DFT results

Formula	Space group	System	lab value	Functional	Remark	CBM effective mass [m0]
ZnWO4	P2/c	+0.5% biaxial strain in the (001) plane	-	DFT-PBE	-	1.28
BN	P63/mmc	-	-	DFT-r2SCAN	-	0.58
W3MoS5Se3	Pm	at 4 GPa	-	rev-vdW-DF2	doubtful	0.79
GeHfSiTe8Zr	-	two-dimensional crystal, +1% uniaxial strain along the shortest lattice vector	-	optB88-vdW	-	0.39
CaCl2	R-3m	-	-	LDA+SOC	-	0.89
cubic caesium lead bromide	-	uniaxial [111] strain of -0.8%	-	GLLB-SC	-	0.25
orthorhombic AlPO4 (aluminium orthophosphate)	Pnma	-	-	DFT-PBEsol	-	0.46
α-GaPO4	P3121	-1.5% uniaxial strain along [11-20], other dimensions held	-	DFT-PBE	-	0.52
monoclinic HfCl4 (hafnium(IV) chloride)	P2/c	-3% [001] uniaxial strain, lateral dimensions fixed	-	PBE+D3(BJ)	-	2.25
AlAs (aluminium arsenide)	-	uniaxial [111] strain of -1.5%	unstrained AlAs (F-43m): electron mass 0.35 m_e (density-of-states, approximate)	DFT-PBE	doubtful: the result may have an error that comes from the set-up or the analysis	0.33
rhombohedral CaF6Sn	R-3	-	-	DFT-PBE	-	0.79
TiSiC2	P3m1	-	-	DFT-PBEsol	doubtful	1.02
WMoS2Te2	Cm	+1.5% biaxial strain in the (100) plane	-	rev-vdW-DF2	-	0.55
rhombohedral CdMgO6Sn2	R3	-	-	DFT-PBEsol	-	0.20
orthorhombic Ca2O6PbSn	Pmm2	-	-	DFT-PBE	doubtful	0.16
monoclinic LiPSe2	Cc	-	-	DFT-PBE	doubtful	0.39
PbY2Ta2O9	I4/mmm	at 4 GPa	-	DFT-PBEsol	-	0.43
tetragonal O6PbSc2Zr	I-42m	-	-	DFT-PBEsol	-	1.51
bronze-phase titanium(IV) oxide	-	-	TiO2 (anatase, I41/amd): electron mass 1 m_e (single crystal)	GLLB-SC	doubtful	2.81
NaInSnO4	Pmc21	-	-	DFT-r2SCAN	-	0.27
SiO2	I4/mmm	at 9 GPa	SiO2 (amorphous): electron mass 0.5 m_e (film, tunnelling effective mass, thermally grown thin oxide, Fowler-Nordheim tunnelling)	DFT-PBEsol	-	0.63
tetragonal ordered TlBr0.5I0.5	P4/mmm	-	-	DFT-PBEsol	-	0.31
Ga2Al2PAs3	Cm	-	-	DFT-r2SCAN	-	0.10
orthorhombic Cr2MoSi6	C222	ε_biax = +1% in the (001) plane, all other strains zero	-	DFT-PBE	doubtful: the gap is so narrow that the bands may be inverted	0.71